[MACE-MPA-0 (machine-learned potential)] magnesium dioxide (MgO2) in Pa-3, cubic, uniaxial ε_[001] = +3%, ε_⊥ = 0: lowest optical phonon at the zone centre (negative if imaginary) = 180.8 cm⁻¹
[DFT (PBEsol)] K2CrO2 (potassium chromium oxide) in P-3m1, trigonal: lowest optical phonon at the zone centre (negative if imaginary) = -84.34 cm⁻¹